CdZn3(NH2)2F6 (Pmn21) by HSE06 hybrid DFT => theoretical bandgap 4.69 eV
Sr₁₆PbBi₇PtSc₇O₄₈ (No. 2) by r2SCANh => formation energy from the elements -2.56 eV/atom
LiMg₇Sn₃VO₁₆ (No. 3) by r2SCAN meta-GGA => net magnetic moment μ 0.00 Bohr magnetons per atom
LuMnN (P4/nmm) by r2SCAN meta-GGA => cell volume per atom 14.1 Å³/atom
CdSc2Se4 (Fd-3m) by r2SCAN+rVV10 => theoretical bandgap 0.86 eV
strontium zinc oxide (SrZnO₂) (No. 62) by HSE06 with spin-orbit coupling where it matters, over all directions => CBM effective mass 0.35 mₑ
CsZr₆O₆N₃ (No. 162) by r2SCAN meta-GGA => net magnetic moment μ 0.00 Bohr magnetons per atom
Sr₁₅LaAcHf₁₅O₄₈ (No. 1) by r2SCAN0 => theoretical bandgap 6.76 eV
rhombohedral C60 polymer (carbon) (No. 166), (101̄4) facet by HSE06, as a correction to r2SCAN+rVV10 => ionisation energy (IE) of the most stable crystal face calculated with HSE06 5.50 eV, EA (HSE06) 4.18 eV [observed: C (diamond, Fd-3m): electron affinity = -1.3 eV (single crystal, hydrogen-terminated surface, not bare); C70 (fullerite): ionisation energy = 6.4 eV (UPS)]
Zn₄PtO₅ (No. 131) by r2SCAN meta-GGA => bulk modulus 160 GPa
Sc6Hf2N7 (P3m1) by r2SCAN meta-GGA => cell volume per atom 12.2 Å³/atom
Na₄B₃C₂₁ (No. 38) by r2SCAN meta-GGA => net magnetic moment μ 0.00 Bohr magnetons per atom